| crystal | symmetry | case | functional | remark | result |
|---|---|---|---|---|---|
| trigonal NaAgCdSeS | P3m1 | +3% uniaxial strain along [1-100], other dimensions held | HSE06 hybrid DFT | - | theoretical VBM–CBM gap 0.65 eV |
| tetragonal Bi2O2Se (bismuth oxyselenide) | I4/mmm | -2.4% uniaxial strain along [100], other dimensions held | PET-OMat-S (machine-learned potential) | - | strain-induced change in total energy 5.439 meV atom⁻¹; uniaxial stress σ (positive in tension) -3.747 GPa |
| tetragonal LiBGeO4 | I-4 | -0.5% biaxial strain in the (110) plane | mBJ | - | theoretical VBM–CBM gap 7.15 eV |
| triclinic C16H8N2 | P-1 | at 3 GPa | HSE06+D3(BJ) | - | theoretical VBM–CBM gap 1.81 eV |
| orthorhombic ordered CuAlSe1.75S0.25 | Imm2 | - | PET-MAD-S 1.6 (machine-learned potential) | - | incompressibility 69 GPa |
| cubic ordered Cs0.75Rb0.25Cl | Im-3m | - | GGA-PBEsol | - | atomic volume 32.8 Å^3/atom |
| trigonal Sr3Mg2Ag2Sb4 | P-3m1 | - | r2SCAN meta-GGA | - | hole eff. mass (directional harmonic avg.) 0.124 m_e; Voigt–Reuss–Hill shear modulus 29.84 GPa; E_VRH 73.37 GPa; elastic modulus C11 100.7 GPa; elastic modulus C12 34.36 GPa |
| Ba5Ga5Al | P-6m2 | - | r2SCAN meta-GGA | - | DOS within ~0.4 eV of EF 0.550 states/eV per atom |
| tetragonal Cr3Pt2Pd5 | P4/mmm | - | GGA-PBEsol | - | density ρ 13.13 g/cm3; mean NN distance 2.611 Å; lattice parameter a 2.663 Å; lattice parameter c 19.23 Å; mean distance between the chromium site and the 12 closest atoms 2.630 Å |
| monoclinic MgMnO2 | P21/m | +0.75% shear strain between [100] and [010] | r2SCAN meta-GGA | - | electron effective mass 0.36 m_e |
| orthorhombic ordered Mo0.25W0.75Te2 | Imm2 | - | r2SCAN+rVV10 | doubtful | electron effective mass 0.47 m_e |
| GdRhGa | C2/m | - | GGA-PBEsol | - | density ρ 9.284 g/cm3; mean NN distance 2.560 Å; lattice parameter a 10.62 Å; unit-cell edge length b 4.425 Å; lattice parameter c 5.126 Å; conventional unit-cell parameter β 101.6 ° |